{"formula": "GaP", "sg": "#225", "case": "cell parameters taken from InP", "xc": "DFT (PBEsol)", "mean nearest-neighbor separation [angstrom]": 2.726, "average distance from the Ga site to its 6 nearest neighbors [angstrom]": 2.726}
{"formula": "HfSO4", "case": "nanosheet", "xc": "DFT (PBEsol)", "mean nearest-neighbor separation [angstrom]": 1.569, "thickness d from the bottommost to the topmost atom [angstrom]": 7.211, "unit cell dimension a [angstrom]": 5.213, "unit-cell parameter b [angstrom]": 5.751, "average distance from the Hf site to its 3 nearest neighbors [angstrom]": 2.047}